Calculated properties

Formula, Symmetry, System, Functional, Remark, Result
adsorbed Al(C2H5)Cl2 → adsorbed Al(C2H5)Cl + adsorbed Cl on θ-CuAl2(101) with Al/Cu termination, -, -, RPBE//rev-vdW-DF2, -, activation energy from the adsorbed reactant 0.04 eV; energy of the activated complex relative to the reactant in the gas phase -0.50 eV
"Hf0.5Zr0.5O2:(Zn,W) in the polar Pca2₁ phase, on 3.12% and 3.12% of cation sites respectively", -, "zero stress, single Hf15Zr15ZnWO64 SQS cell, homogeneous polarization switching with polar and spacer layers interchanged", LDA, not checked against measurements, "energy of the polarization-reversed state with respect to the starting state, for a fixed dopant arrangement -0.8 meV per formula unit; switched charge density along c divided by two (Ps) 55.8 μC/cm²"
"thermal ALD of WSi2 on Si-terminated tetragonal WSi2(112) using WF6, SiCl4 and H2 in sequence", -, "doses: 10 Pa for 2 s then 100 Pa for 10 s then 100 Pa for 10 s, with 5 s purges", a mean-field microkinetic model on RPBE//rev-vdW-DF2 (worse than guessing on published processes), "this model missed its lab check; some by-products' volatility is assumed; saturation is unsure, as dense layers rebuild the surface; no growth of WSi2; that may be false, as this functional puts deposition too far uphill", net growth per cycle of silicon at a deposition temperature of 100 °C 0.00 atoms/nm²; net growth per cycle of tungsten at a deposition temperature of 100 °C 0.00 atoms/nm²; net growth per cycle of silicon at a deposition temperature of 200 °C -0.013 atoms/nm²; net growth per cycle of tungsten at a deposition temperature of 200 °C 0.00 atoms/nm²
InGaZnO4 (amorphous), -, "O atom (bonded to 1 In, 1 Ga and 2 Zn; 3.46 Å from the defect) at an O vacancy holding one H (charge -1; as H on metal; the missing O was bonded to 2 In and 1 Zn; nearest metals In at 1.8 Å, In at 1.9 Å, Zn at 2.2 Å, Ga at 2.8 Å and Ga at 3.0 Å)", r²SCAN, "not checked against measurements; a learned potential made the glass; the structure isn't a minimum in HSE06; it may ionize in a larger cell; metals trap two of the electrons, and in HSE06 such forms are almost never as stable as charge +1; without the cell's charged background, about 0.2 eV higher per unit of positive charge; with the core hole its sign may differ", initial-state chemical shift of the O 1s binding energy from its mean in the defect-free film -0.30 eV; initial-state chemical shift of the O 1s XPS binding energy from the same atom's defect-free value -0.25 eV
W2C, P-31m, diffusion of interstitial gold, PBEsol on r2SCAN geometries, not checked against measurements, migration barrier within the (001) plane 1.51 eV; barrier to long-range 3D migration 2.80 eV; highest saddle-point energy along the Au diffusion path relative to bulk Au 7.42 eV
HfO2, Pca21, "In on Hf's site, net spin 0 μB at charge -1 and 1 μB at charge -2", DD-r2SCAN, one charge is never the lowest (negative U), mass-weighted structural difference ΔQ = (Σ mi ΔR_i²)^½ between charge states -1 and -2 2.39 amu^½ Å; maximum ionic displacement between the -1 and -2 charge states 0.28 Å
gas-phase ligand-exchange reaction TaH(CH3O)4 + SiH4 → TaH2(CH3O)3 + SiH3OCH3, -, -, PBE0-D3(BJ)//ωB97X-D3(BJ), not checked against measurements, heat of reaction ΔH at 298 K 66.9 kJ mol⁻¹
low quartz (SiO2), -, "copper interstitial defect adjacent to a zirconium atom occupying a silicon lattice site, ground-state configuration in each charge state", DD-r2SCAN, not checked against measurements, "Ω_rel for q = +2 with EF at the valence-band maximum 14.9 Å3; relaxation volume ΔV_rel of the +2 charge state, Fermi energy at the conduction band edge 56.3 Å3"
amorphous 1:3:2 indium-gallium-zinc oxide, -, "O atom (bonded to 2 Ga and 1 Zn at 1.85 to 1.96 Å), quenched sample no. 6, free of defects", LAK on r2SCAN geometries, "such values missed their lab check; a learned potential made the glass; the sign means little, as η is near 1", ¹⁷O quadrupolar coupling constant C_Q -4.18 MHz
Re, P6_3/mmc, substitutional Mn solute on the Re site at the (0001) deformation fault (I2), r²SCAN, -, m_Mn at the fault-plane nearest site 2.85 μ_B; magnetic moment of the manganese atom at a site remote from the fault plane 2.91 μ_B
rock-salt PbSe, -, boron interstitial defect, r2SCAN+rVV10 with HSE06 band edges, a lower state may be missing; a further charge may be stable; this method missed its lab check, maximum stable charge state 3 e; q_min (lowest stable charge state) 0.00 e
"AlN(0001), with three F for every four top Al atoms", -, "surface Al atom (bonded to 3 N, and to C of the adsorbate; 1.8 Å below the adsorbate-free surface's top heavy atom; one of 2 alike) beside intact adsorbed SiMe3Cl, coverage 1.00 per nm²", PBEsol ΔSCF on r2SCAN+rVV10 geometries, "its lab check passed, but had no case like this; the slab has an unscreened polarization field; the slab's own field lowers the top's lines by roughly 0.55 eV against the substrate's; its calibration, in a metal, may not carry over; at best metastable, as a reacted form is lower; a bond of the surface opens", "EB(Al 2p3/2) (adsorbate-free surface E_vac = 0, calibrated to one experimental line) 80.51 eV"
amorphous 2:1:2 indium-gallium-zinc oxide, -, "Zn atom (bonded to 4 O at 1.93 to 2.02 Å), quenched sample no. 6, free of defects", r2SCAN with semicore states, such values missed their lab check; a learned potential made the glass, ⁶⁷Zn quadrupolar coupling constant C_Q 16.6 MHz
"one-OH-one-H-per-dimer Ge(100)-(2×1) with all OH on the same side of the row, after 1.6 nm⁻² of the OH is displaced by Cl", -, "removal of one surface atom as GeCl2(g), in-plane supercell area: 1.28 nm2", HSE06//r2SCAN+rVV10, not checked against measurements; an upper bound, "removal energy of the most easily removed site found, with surface species providing any ligands 3.59 eV"
Si-H scission in the SiGe cluster model SiH(GeH3)2-H by HF in the presence of H3O⁺ in water, -, "with 3 extra waters treated explicitly, 1 mol L⁻¹ preassembled etchant, direct pathway involving no adduct", PBE0-D3(BJ)/SMD//B3LYP-D4, this method missed its lab check; the change with temperature is unreliable, common logarithm of the transition-state theory (TST) rate per bond per second with 1 molar pre-associated etchant at 80 °C -3.0
α-Al2O3, -, "magnesium atom occupying an aluminum lattice site adjacent to a magnesium atom occupying an aluminum lattice site, charge 0, spin 1, about Ci symmetry, nucleus: O with 2 Al at 1.84 to 1.96 Å and 2 Mg at 2.01 to 2.25 Å, with the most spin, mean of 2 alike", DD-PBE0 on HSE06 geometries, -, Fermi contact hyperfine coupling a_iso of ¹⁷O -24.4 MHz; anisotropic part b of the ¹⁷O hyperfine interaction (A∥ = a_iso + 2b) -59.9 MHz; oxygen-17 quadrupole coupling constant (QCC) -14.1 MHz; Voronoi atomic spin population ρ 0.777 electrons